DFT results

| Compound | Space group | System | Functional | Indium-115 quadrupole coupling constant eQV_zz/h [MHz] | Spin density integrated over the atom's Voronoi cell [electrons] |
|---|---|---|---|---|---|
| bixbyite indium sesquioxide | Ia-3 | nitrogen–nitrogen complex (N_O–N_O), charge +1, spin 1/2, about C2 symmetry, nucleus: In with 4 O at 2.12 to 2.16 Å and 2 N at 2.22 Å, 2.22 Å from the atom with the most spin | DD-PBE0 on HSE06 geometries | -87.1 | 0.017 |